Calculated properties

Calculations on aluminum-site arsenic (As(Al)) in sapphire (Al2O3) (charge +2) with r²SCAN (remark: such values missed their lab check, which had only other elements) yield an initial-state chemical shift of the aluminum 2p binding energy for one atom 2.7 Å from the centre of the defect, referenced to the perfect lattice of 1.10 eV, an Al 2p ΔBE (initial state, defective minus perfect crystal, 3-atom average at 2.9 Å from the defect center) of 0.91 eV and an Al 2p ΔBE (initial state, defective minus perfect crystal, 2-atom average at 3.3 Å from the defect center) of 0.81 eV.